Computed values

DD-PBE0 on HSE06 geometries run on Si (silicon), Li(i)-Pt(Si) complex, charge 0, spin 1/2, about C1 symmetry, nucleus: Si with 1 Pt at 2.34 Å, 3 Si at 2.37 to 2.38 Å and 1 Li at 2.66 Å, 2.34 Å from the atom with the most spin (remark: the ground state is unsure; rough, as it's sensitive to the k-mesh; the isotropic part lacks core polarization) finished: Si-29 contact hyperfine constant = 18.5 MHz, anisotropic ²⁹Si hyperfine constant b (A∥ = a + 2b) = 0.92 MHz
HSE06 run on 4H-silicon carbide in P63mc, Mg(Si)-Ga(Si) complex, 4H polytype, charge -1, spin 1, on the hexagonal site of Si and the quasi-cubic site of Si, about C1 symmetry, nucleus: Si with 4 C at 1.85 to 1.89 Å, 3.76 Å from the atom with the most spin (remark: the ground state is unsure; the isotropic part lacks core polarization) finished: Si-29 contact hyperfine constant = 15.0 MHz, anisotropic ²⁹Si hyperfine constant b (A∥ = a + 2b) = 0.33 MHz